Calculated properties

* ordered In$_{0.5}$Ga$_{0.5}$Se$_{0.25}$Te$_{0.75}$ (Fmm2): LDA lowest q = 0 optical phonon frequency ν$_{opt}$ (minus sign if imaginary) -51.53 cm-1
* ordered Sn$_{0.5}$Si$_{0.5}$O$_{2}$ (P$\bar{4}$2$_{1}$m), in the SnGeO$_{4}$ lattice: PBE lowest q = 0 optical phonon frequency ν$_{opt}$ (minus sign if imaginary) -155.0 cm-1
* cubic Li$_{3}$Sb: PBE lowest q = 0 optical phonon frequency ν$_{opt}$ (minus sign if imaginary) 168.2 cm-1
* ordered AlSb$_{0.75}$P$_{0.25}$ (P$\bar{4}$3m), +1% [111] uniaxial strain: PBEsol lowest q = 0 optical phonon frequency ν$_{opt}$ (minus sign if imaginary) 65.93 cm-1
* titanium tungsten palladium silicide (Ti$_{2}$WPdSi$_{4}$) (Pm): MACE-MPA-0 (machine-learned potential) (remark: doubtful: it relaxed to a cell whose proportions differ from the given one's by over 8%) lowest q = 0 optical phonon frequency ν$_{opt}$ (minus sign if imaginary) 64.56 cm-1
* rhombohedral GeTe, +1.5% (0001) biaxial strain, out-of-plane dimension fixed: revPBE lowest q = 0 optical phonon frequency ν$_{opt}$ (minus sign if imaginary) 64.60 cm-1
* Mg2TiCrO6 (P4/mmm): SevenNet-0 (machine-learned potential) lowest q = 0 optical phonon frequency ν$_{opt}$ (minus sign if imaginary) -241.2 cm-1
* ordered Zr$_{0.5}$Ti$_{0.5}$O$_{2}$ (I$\bar{4}$m2), +4.5% (001) biaxial strain, out-of-plane dimension fixed: PBE lowest q = 0 optical phonon frequency ν$_{opt}$ (minus sign if imaginary) -311.8 cm-1, average high-frequency dielectric constant 5.727
* titanium sulfide (TiS$_{2}$) (P$\bar{3}$m1), -3% equibiaxial strain in (0001): GFN1-xTB (tight binding) (remark: doubtful: it relaxed to a cell whose proportions differ from the given one's by over 8%) lowest q = 0 optical phonon frequency ν$_{opt}$ (minus sign if imaginary) 239.4 cm-1
* aluminum tantalum oxide (AlTaO$_{4}$) (Cmmm), under 6 GPa: PBEsol lowest q = 0 optical phonon frequency ν$_{opt}$ (minus sign if imaginary) 118.9 cm-1
* iridium silicide (IrSi$_{2}$) (Fm$\bar{3}$m), +1.2% [001] uniaxial strain: optB88-vdW lowest q = 0 optical phonon frequency ν$_{opt}$ (minus sign if imaginary) 241.5 cm-1
* As1 Br1 Mg2 (R3m): SevenNet-0+D3(BJ) (machine-learned potential) lowest q = 0 optical phonon frequency ν$_{opt}$ (minus sign if imaginary) -27.98 cm-1
* Co-Pt-Al compound CoPtAl (F$\bar{4}$3m): PBEsol lowest q = 0 optical phonon frequency ν$_{opt}$ (minus sign if imaginary) 198.2 cm-1
* magnesium silver antimonide (Mg$_{14}$AgSb) (P$\bar{6}$m2): SevenNet-l3i5 (machine-learned potential) lowest q = 0 optical phonon frequency ν$_{opt}$ (minus sign if imaginary) 40.98 cm-1
* As3 B6 N1 P2 (P3m1): MACE-MPA-0 (machine-learned potential) lowest q = 0 optical phonon frequency ν$_{opt}$ (minus sign if imaginary) -220.2 cm-1
* ordered Hf$_{0.25}$Ti$_{0.5}$Zr$_{0.25}$N (P2/m): PET-OMat-S (machine-learned potential) lowest q = 0 optical phonon frequency ν$_{opt}$ (minus sign if imaginary) 119.6 cm-1
* indium bromide (InBr$_{3}$), free-standing 2D crystal: PBEsol lowest q = 0 optical phonon frequency ν$_{opt}$ (minus sign if imaginary) 48.30 cm-1
* Ca4 I5 Sb1 (I4/mmm): PET-OMAD-S+D3(BJ) (machine-learned potential) lowest q = 0 optical phonon frequency ν$_{opt}$ (minus sign if imaginary) 25.78 cm-1
* strontium selenide (SrSe$_{2}$) (I4/mmm), in the CaSe$_{2}$ lattice: LDA lowest q = 0 optical phonon frequency ν$_{opt}$ (minus sign if imaginary) 87.03 cm-1
* chalcopyrite ZnGeAs$_{2}$, +1% [001] uniaxial strain: LDA lowest q = 0 optical phonon frequency ν$_{opt}$ (minus sign if imaginary) 68.81 cm-1
* Br1 N1 Pt2 (P$\bar{4}$m2): PBEsol lowest q = 0 optical phonon frequency ν$_{opt}$ (minus sign if imaginary) 92.50 cm-1
* low quartz (SiO$_{2}$), -1.5% (0001) biaxial strain, out-of-plane dimension fixed: PBE lowest q = 0 optical phonon frequency ν$_{opt}$ (minus sign if imaginary) 122.7 cm-1
* Ni-Al compound NiAl$_{2}$ (Immm), -2.4% (001) biaxial strain, out-of-plane dimension fixed: r²SCAN lowest q = 0 optical phonon frequency ν$_{opt}$ (minus sign if imaginary) 231.8 cm-1
* yttrium aluminum nitride (YAl$_{2}$N$_{3}$) (P3m1): LDA lowest q = 0 optical phonon frequency ν$_{opt}$ (minus sign if imaginary) 80.13 cm-1
* Li1 Na2 O4 Sb1 (P$\bar{6}$m2), -0.5% equibiaxial strain in (0001): MACE-MPA-0 (machine-learned potential) lowest q = 0 optical phonon frequency ν$_{opt}$ (minus sign if imaginary) 96.33 cm-1
* ordered SrHf$_{0.5}$Ti$_{0.5}$O$_{3}$ (Amm2): SevenNet-0 (machine-learned potential) lowest q = 0 optical phonon frequency ν$_{opt}$ (minus sign if imaginary) 69.02 cm-1
* marcasite-type RuSb$_{2}$, +0.75% equibiaxial strain in (100): PBE lowest q = 0 optical phonon frequency ν$_{opt}$ (minus sign if imaginary) 84.53 cm-1
* RbOH (Cmcm), +1% biaxial strain in the (001) plane: revPBE (remark: doubtful: it relaxed to a cell whose proportions differ from the given one's by over 8%) lowest q = 0 optical phonon frequency ν$_{opt}$ (minus sign if imaginary) 50.41 cm-1
* Sn2GeSi (P3m1): PET-MAD-S 1.6 (machine-learned potential) lowest q = 0 optical phonon frequency ν$_{opt}$ (minus sign if imaginary) 40.42 cm-1
* ordered W$_{0.5}$Mo$_{0.5}$Te$_{2}$, free-standing 2D crystal, isotropic in-plane strain of +1%: PBEsol lowest q = 0 optical phonon frequency ν$_{opt}$ (minus sign if imaginary) 71.96 cm-1
* Na-Eu-Cd compound NaEuCd$_{2}$ (P4/mmm): SevenNet-l3i5 (machine-learned potential) lowest q = 0 optical phonon frequency ν$_{opt}$ (minus sign if imaginary) 41.87 cm-1
* tin lead zirconium oxide (SnPbZr$_{2}$O$_{6}$) (Pmm2): LDA lowest q = 0 optical phonon frequency ν$_{opt}$ (minus sign if imaginary) -93.67 cm-1, average high-frequency dielectric constant 6.417, direction-averaged n(0) 2.533